First-principles data

Within HSE06, MgYRh2SnSi (space group C2/m) (remark: doubtful: it includes the strain energy of another functional's geometry) is found to have a ΔH_mix relative to MgYRh2Sn2 (P-3m1) and MgYRh2Si2 (P-3m1) of -18.03 meV/atom.